Computed values

cubic YSn3, (111) surface, 10.7 Å film / LDA (remark: doubtful: it includes the strain energy of another functional's geometry) / specific surface energy 0.63 J/m²
orthorhombic RuB2, (110) surface, 4.9 Å film / r²SCAN / mean nearest-neighbour distance 1.849 Å / film thickness (nucleus to nucleus) 3.057 Å / minimum nearest-neighbour distance 1.718 Å
In2 Mg3 O8 Sn1 (No. 8), neutral vacant Mg site (site 1 of 3), 28-atom cell, from the pure elements / r2SCAN+D3(BJ)-ATM / defect formation energy 9.11 eV
Al5 As4 Sb1 (No. 8), neutral vacant Al site (site 5 of 5), 50-atom cell / PBEsol (remark: doubtful) / calculated largest energy gap near the Fermi level 0.824 eV
Rh1 V4 (No. 12) / PBEsol / lowest zone-center optical phonon frequency (negative if imaginary) 146.7 cm-1
Ca1 P2 Pd2 Sr1 (No. 25) / MACE-MPA-0 (machine-learned potential) (remark: doubtful: the cell and its end members may not have kept one structure) / mixing energy relative to CaPdP and SrPdP in the Pmc21 structure -0.822 meV per atom
Y3Sc3In2N8 (P2/m), neutral N vacancy (next to 1 In, 2 Sc and 3 Y), 32-atom cell / r²SCAN / mean radial displacement of the defect's first coordination shell (positive outward) 0.047 Å / maximum atomic displacement in the host lattice 0.259 Å
Ti2Co2In (P4/mbm), (101) surface, 10.7 Å film / PBEsol / near-Fermi-level density of states (DOS, window half-width ≈ 0.2 eV) 0.895 states/eV per atom
Cu4 Fe1 Ga3 S8 (No. 5) / r²SCAN / highest spin magnetic moment among all atomic sites 3.611 μ_B
Y2InAlN4 (Pm), neutral O interstitial, 32-atom cell / HSE06 / maximum atomic displacement in the host lattice 0.652 Å
Ag1 Cl6 Na2 Pb1 (No. 146), neutral vacant Cl site (site 1 of 2), 30-atom cell, from the pure elements / LDA (remark: doubtful: it includes the strain energy of another functional's geometry) / defect formation energy 1.25 eV
As1 Ga2 In2 P3 (No. 38), Si substitutional on In, 1 in 8 / PET-OMat-S (machine-learned potential) / ΔE_sub 0.44 eV